Be3Ba3AsP2H3 (R3) / SCAN+rVV10 / calculated band gap 1.73 eV